Computed values

Ti₃NbN₄ (I4/mmm, #139), (100) surface, film thickness 8.6 Å | PET-OMat-S (machine-learned potential) | surface energy 1.01 J/m²
Be3HgS2Se2 (R3m), (11-20) surface, 5.5 Å film | PBE (remark: doubtful: it includes the strain energy of another functional's geometry) | surface energy 0.28 J/m²
LaIrGe₃ (I4mm, #107), (100) surface, film thickness 8.8 Å | PBEsol | surface energy 1.16 J/m²
NbWO₄ (Cmmm, #65), (100) surface, film thickness 7.0 Å | r2SCAN | surface energy 1.52 J/m²
w-BN (P6₃mc, #186), (101̄0) surface, film thickness 4.4 Å | PBE (remark: doubtful: it includes the strain energy of another functional's geometry) | surface energy -0.39 J/m²
Cu3Au-type ZrIr₃, (111) surface, film thickness 4.6 Å | r2SCAN (remark: doubtful: it includes the strain energy of another functional's geometry) | surface energy 2.42 J/m²
MgZrRuGa (F4̄3m, #216), (110) surface, film thickness 6.8 Å | PET-OMAD-S (machine-learned potential) | surface energy 1.51 J/m²
GeBiTe₂ (R3̄m, #166), (112̄0) surface, film thickness 4.1 Å | PBEsol | surface energy 0.28 J/m²